DFT results

Hg2Cd2S3Se (No. 156) was studied in PBE+D3 (remark: without LO-TO splitting), where its highest Γ-point phonon frequency equals 281 cm-1. Ge2SbGaTe5 (No. 156) (+2% biaxial strain in (0001), no Poisson relaxation) was studied in rev-vdW-DF2 (remark: doubtful), where its N(E) within ~0.2 eV of EF equals 0.288 states/eV per atom. VNbCSi (No. 160) (-1.5% biaxial strain in (0001), no Poisson relaxation) was studied in DFT-r2SCAN, where its calculated energy gap equals 0.00 eV. KScSn2O6 (No. 123) was studied in DFT-PBEsol, where its calculated smallest valence-to-conduction band gap at the same k-point equals 2.249 eV. Within DFT-PBE, Sr2VNbO6 (No. 123) (biaxial ε∥ = -1.5%, (001) plane) is found to have a length of lattice vector a of 5.545 Å, a unit cell dimension c of 4.019 Å, a ρ of 5.578 g/cc, an average nearest-neighbor distance of 2.130 Å, a d_min(V–first shell) of 1.953 Å and a maximum first-shell bond length around vanadium of 2.010 Å. 6H-germanium carbide (P63mc before relaxation) was studied in GFN1-xTB (tight binding), where its calculated energy gap equals 3.02 eV. WMoS4 (P-6m2) was studied in PBE+D3(BJ), where its electron effective mass equals 0.55 m0. Within DFT-PBE, LiCrRu2 (Fm-3m) (+1% biaxial strain in the (001) plane, other dimensions held) (remark: without LO-TO splitting) is found to have a highest Γ-point phonon frequency of 489 cm-1.